Computed values

With transition-state theory on r2SCAN+rVV10 (no better than guessing on published processes), we obtain for the initial uptake of triisobutylaluminium with no inhibitor on bare Cu(111) versus amorphous SiO2 with 4.1 OH per nm² (precursor at 10 Pa) (remark: this method missed its lab check on sticking probabilities; first steps on ideal surfaces, not a film's selectivity; one patch of a glass that a learned potential made; the slab has a lower form; this approach missed its lab check on selectivity; uptake on Cu(111) may be too high) a log10 of the ratio of the uptake rate on Cu(111) to that on SiO2 at 150 °C of 0.0, a log10 of the ratio of the uptake rate on Cu(111) to that on SiO2 at 250 °C of 0.0 and a log10 of the ratio of the uptake rate on Cu(111) to that on SiO2 at 350 °C of 0.0.